Calculated properties

Calculations on the removal of one surface atom as SiCl2(g) on partially Cl-substituted Si(100)-(2×1) with one OH and one H per dimer and all OH on the same side of the row, 1.7 OH nm⁻² exchanged for Cl (1.18 nm^2 surface supercell) with RPBE//r²SCAN+rVV10 (remark: not checked against measurements; an upper bound) yield a minimum removal energy over the sites sampled, any ligands coming from the surface of 4.87 eV.